Simulation summary

According to PBEsol, the (010) surface of Ag2H2F5 (space group Immm) (7.2 Å film) has a density of states within about 0.2 eV of the Fermi energy of 0.564 states/eV per atom.